Calculated properties

Crystal  System  Theory  Remark  Harmonic band position averaged over modes with intensities as weights [1/cm]
Q³ α-cristobalite SiO2(101) surface (4.9 SiOH nm⁻²)  band of the O-H stretch of weakly hydrogen-bonded OH bonded to Si (the higher in wavenumber of 2 such; 3 modes per cell) at the reacting site before the step O-H* + Hf(OMe)4 → O-Hf(OMe)3* + MeOH, computational cell 1.6 nm² in area  rev-vdW-DF2  such values missed their lab check in r2SCAN+rVV10  3622